Simulation summary

amorphous SiO2 with 4.1 OH/nm², reaction O-H* + SiH(NMe2)3 → O-SiH(NMe2)2* + HNMe2 (SiH(NMe2)3 = tris(dimethylamino)silane), 1.45 nm² slab cell, gas phase at 10 Pa by transition-state theory on rev-vdW-DF2//r²SCAN+rVV10 (remark: this method missed its lab check on sticking probabilities; one patch of a glass that a learned potential made; the slab has a lower form) => Ea(from adsorbed state, 250 °C) in the Arrhenius rate law 0.71 eV, lg(k/s⁻¹) for the reaction starting from the adsorbed state, 250 °C 5.5, log10 kr (reverse reaction, kr in s⁻¹) at 250 °C 3.6, log10 of the reaction probability per surface collision at 250 °C -3.8
Pt (111), bare, reaction Hf(NMe2)4 → C8H23HfN4* + H* (by C-H scission; Hf(NMe2)4 = tetrakis(dimethylamido)hafnium) at a full inhibitor layer of (dimethylamino)trimethylsilane (bound by SiMe3(NMe2) → SiC5H14N* + ½ H2; 1.8 per nm²), 1.67 nm² slab cell, gas phase at 10 Pa by transition-state theory on optB88-vdW//r²SCAN+rVV10 (remark: not checked against measurements; from a constrained structure, not a true saddle; with estimated vibrations) => Ea(from adsorbed state, 250 °C) in the Arrhenius rate law 0.71 eV, lg(k/s⁻¹) for the reaction starting from the adsorbed state, 250 °C 2.4, log10 kr (reverse reaction, kr in s⁻¹) at 250 °C 11.5, log10 of the reaction probability per surface collision at 250 °C -8.7
Ru (0001), bare, reaction HfCl4 → HfCl3* + Cl* at a full inhibitor layer of thiophene (bound by thiophene → C4H4S*; 2.5 per nm²), 1.57 nm² slab cell, gas phase at 10 Pa by transition-state theory on optB88-vdW//r²SCAN+rVV10 (remark: not checked against measurements; an unconfirmed saddle; with estimated vibrations) => Ea(from adsorbed state, 250 °C) in the Arrhenius rate law 0.39 eV, lg(k/s⁻¹) for the reaction starting from the adsorbed state, 250 °C 9.4, log10 kr (reverse reaction, kr in s⁻¹) at 250 °C 11.1, log10 of the gross forward rate per site in s⁻¹ at 250 °C, not corrected for the reverse reaction 4.0
Cu (111), bare, reaction Hf(NMe2)4 → C8H23HfN4* + H* (by C-H scission; Hf(NMe2)4 = tetrakis(dimethylamido)hafnium) at a full inhibitor layer of iodoethane (bound by EtI → C2H5* + I*; 2.7 per nm²), 1.48 nm² slab cell, gas phase at 10 Pa by transition-state theory on rev-vdW-DF2//r²SCAN+rVV10 (remark: not checked against measurements; the inhibitors move aside, over an unknown barrier; with estimated vibrations) => Ea(from adsorbed state, 250 °C) in the Arrhenius rate law 0.90 eV, lg(k/s⁻¹) for the reaction starting from the adsorbed state, 250 °C 1.2, log10 of the reaction probability per surface collision at 250 °C -12.9